Simulation summary

* Sn_Mo + H adatom pair in a suspended 2H-MoS2 monolayer: dielectric-dependent range-separated hybrid r2SCAN most stable charge with Fermi level in mid gap 0.00 e, highest stable charge 1 e, lowest stable charge -1 e
* Au/2H-WSe2 (adatom on a free-standing monolayer, ε_xx = ε_yy = +4%): rev-vdW-DF2 most stable charge with Fermi level in mid gap 0.00 e
* Te on S's site beside a vacancy of S across the layer in free-standing monolayer 2H-WS2: r2SCAN+rVV10 most stable charge with Fermi level in mid gap 0.00 e
* Hf on N's site in free-standing monolayer h-BN: rev-vdW-DF2 most stable charge with Fermi level in mid gap 0.00 e